compound, space group, system, functional, remark, result
vapor-phase conversion of BBr3 and AlH(CH3)2 into BHBr2 and Al(CH3)2Br by exchange of ligands, -, -, CCSD(T)//ωB97X-D3(BJ), not checked against measurements, ΔH of reaction at 298 K -109.9 kJ mol⁻¹
gas-phase ion-pair formation e⁻ + Sn(allyl)Me3 → SnMe3⁺ + allyl⁻ + e⁻, -, -, ωB97M-V//ωB97X-D3(BJ), not checked against measurements, thermodynamic threshold energy at 0 K 8.16 eV
W, Pm-3n, "Al migration by the vacancy mechanism, on W's site, paired with a vacancy of W", RPBE on r²SCAN geometries, the same calculation in r2SCAN missed its lab check on differences between solutes, activation energy of diffusion with equilibrium vacancies 6.05 eV; activation energy of diffusion at a fixed vacancy concentration 2.59 eV
ZrO2 with the monoclinic P21/c structure and dual cation substitution by Y (6.25%) and Ta (6.25%), -, "0% biaxial strain relative to the polar phase's (001) plane, lowest-energy orientation for this phase, one Zr28Y2Ta2O64 SQS cell", HSE06 on r²SCAN+rVV10 geometries, not checked against measurements, "HOMO energy relative to the polar Pca2_1 film, anion-aligned -0.08 eV; conduction band minimum relative to that of the polar Pca21 film (aligned at the anions) -0.18 eV"
Co-substituted Σ5 (310)[001] STGB (Al site) of CsCl-type RuAl, -, GB solute coverage = 3.55 atoms nm⁻², GGA-PBEsol, -, magnetic moment of the Co impurity 1.14 Bohr magnetons
aqueous [CrF3(OH)(H2O)2]⁻ ion, -, "octahedral structure, 2S + 1 = 4", B3LYP-D4/C-PCM with no outer waters, -, maximum harmonic frequency ω_max 3822 cm⁻¹
elementary step O2* → 2O* on Ir(111) in the presence of 2.9 PF3* per nm², -, slab area 1.03 × 10⁻¹⁴ cm² per cell, RPBE//rev-vdW-DF2, -, "forward activation barrier from the adsorbed reactant 0.15 eV; reverse activation barrier from the separately adsorbed products 2.18 eV; ΔEa,app (covered − clean), with gas-phase reference states 0.15 eV"
cubic Nb, Im-3m, "under uniaxial tension along [100], all other stress components relaxed", RPBE, past the first instability in r2SCAN, true tensile stress at 20% strain 15.5 GPa